DFT results

Pd2Fe3 (R-3m) / MACE-MPA-0 (machine-learned potential) / shear modulus (Hill average) 49.43 GPa / Young's modulus (Hill average) 133.5 GPa / elastic constant C11 243.1 GPa / elastic constant C12 110.4 GPa / elastic constant C13 89.76 GPa / elastic constant C33 270.9 GPa